In2Al2AsSb3 [P-4m2] (on the lattice of In2Al2PSb3) was studied in DFT (r2SCAN) (remark: without LO-TO splitting), where its highest phonon wavenumber at q = 0 (without LO–TO splitting) equals 340 cm^-1. Within Stillinger-Weber (force field), ordered CdS₀.₂Se₀.₆Te₀.₂ [R3m, #160] (remark: without LO-TO splitting) is found to have a highest phonon wavenumber at q = 0 (without LO–TO splitting) of 351 cm^-1. Within r²SCAN+D3(BJ), TiAs₂S₆ [R3, #146] (-1.5% (0001) biaxial strain) (remark: without LO-TO splitting) is found to have a highest phonon wavenumber at q = 0 (without LO–TO splitting) of 422 cm^-1. Within DFT-PBEsol, PtCo₄Pd [P2/m, #10] (at the lattice parameters of MnCo₄Pd) (remark: without LO-TO splitting) is found to have a highest phonon wavenumber at q = 0 (without LO–TO splitting) of 327 cm^-1.